compound & space group & theory & V/N [Å³/atom] \\
\hline
MgZnO$_2$ & Pmc2$_1$ & PET-OMat-S+D3(BJ) (machine-learned potential) & 12.0 \\
Ca$_2$Mg$_{10}$AlGa$_3$ & C2 & HSE03 & 23.5 \\
Ag$_3$Pd$_2$Sn & C2 & HSE06 & 17.2 \\
Hf$_6$MnVN$_2$ & Amm2 & SevenNet-0 (machine-learned potential) & 16.4 \\
FeNi$_6$ & R$\bar{3}$ & r2SCAN+rVV10 & 10.6 \\
Rh2Pt & P-3m1 & SevenNet-l3i5 (machine-learned potential) & 14.7 \\
MgZnGe$_4$O$_{10}$ & C2 & rigid-ion Morse (force field) & 11.3 \\
Ru$_3$CoAl$_4$ & Fmmm & PBEsol & 12.7 \\